First-principles data

RbBe3O2N (space group Amm2) by HSE06 hybrid DFT -> calculated lowest direct bandgap 2.43 eV
Ca2Co3Zn14 (space group R-3m, rhombohedral) by r2SCAN meta-GGA -> volumetric mass density 6.79 g cm⁻³, signed distance to the hull of all other phases (positive above) 17 meV per atom, E_coh 2.23 eV per atom, DOS(E_F) 0.43 per eV per atom
Sc4Ni5Ga3 (space group Pm, monoclinic) by DFT (PBE) -> net magnetic moment μ 0.00 Bohr magnetons per atom
Tl2Pb2Te3 (space group I-4, tetragonal), pair: Pb Tl by a learned potential -> minimum MLIP antisite pair formation energy (cells relaxed with the MLIP, not with DFT) 0.12 eV, machine-learned potential energy difference, lowest competing ordering minus the given structure, in cells relaxed by that potential and not by DFT (smallest cells, or any size if clearly below that structure) -6 meV per atom
Hf2SnS6 (space group P-31m, trigonal) by DFT (PBE) -> volumetric mass density 4.51 g cm⁻³, signed distance to the hull of all other phases (positive above) 55 meV per atom, E_coh 4.94 eV per atom
Y2NiPt (space group Amm2, orthorhombic) by r2SCAN meta-GGA -> volume per atom 21.2 Å3/atom
Mn2ScOsO6 (space group R3) by r2SCAN+U -> volume per atom 11.3 Å3/atom
Li2SiTeO6 (space group R3, rhombohedral) by r2SCAN meta-GGA -> ΔE_f -1.97 eV per atom
lead tetrafluoride (PbF4) (space group I4/mmm, tetragonal), spin polarisation off by r2SCAN meta-GGA -> ΔE_f -2.04 eV per atom [expt.: PbF4 (I4/mmm): formation enthalpy = -930 kJ/mol (298 K)]
Cs2TaS3 (space group C2/m, monoclinic) by HSE06 hybrid DFT -> calculated bandgap energy 1.56 eV
KNaTe5 (space group Cmcm, orthorhombic) by HSE06 hybrid DFT -> calculated bandgap energy 0.36 eV
Sr3OsN3 (space group P63/m) by r2SCAN meta-GGA -> ΔE_f -0.74 eV per atom
orthorhombic gadolinium scandate by DFT (PBE) -> ΔE_f -3.49 eV per atom
ordered K0.5Na0.5InTe2 (space group I-4, tetragonal) by HSE06 hybrid DFT -> calculated lowest direct bandgap 1.74 eV
CoOsF6 (space group R-3) by r2SCAN+U -> volume per atom 12.7 Å3/atom
ordered Ca2Mg0.5Hg0.5P2 (space group Cm, monoclinic) by HSE06 hybrid DFT -> volume per atom 23.6 Å3/atom